Calculated properties

Bi1 Li4 Nb2 O12 Ta1 (space group R3, #146) by DFT (PBEsol) → Debye temperature from elastic wave velocities 531.5 K